First-principles data

FeCoPd6 [P4/mmm], -2.25% biaxial strain parallel to (001) by PBEsol+DMFT -> maximum dynamically screened moment of a d shell in the paramagnetic state 3.000 μ_B, largest unscreened (instantaneous) d-shell local moment 3.115 μ_B
LuGe3 [Cmcm] by DFT (PBEsol) -> D(E) averaged from about 0.2 eV below to about 0.2 eV above EF 0.316 states/eV per atom, G_VRH 59.55 GPa, isotropic Young's modulus in the Voigt–Reuss–Hill (VRH) scheme 145.0 GPa, Hill-averaged Poisson ratio 0.217, aggregate compressional wave velocity VP 4.388 km/s, transverse acoustic velocity vT in polycrystalline form 2.637 km/s
In5As2Sb3 [Imm2] by PET-OMAD-S (machine-learned potential) -> G_VRH 21.94 GPa, isotropic Young's modulus in the Voigt–Reuss–Hill (VRH) scheme 56.87 GPa, Hill-averaged Poisson ratio 0.296, calculated Vickers hardness (empirical relation) 3.313 GPa, aggregate compressional wave velocity VP 3.655 km/s, transverse acoustic velocity vT in polycrystalline form 1.968 km/s
Pd3In2 [Fddd] by SevenNet-l3i5 (machine-learned potential) -> lowest zone-centre optic mode frequency (negative when imaginary) -47.30 cm^-1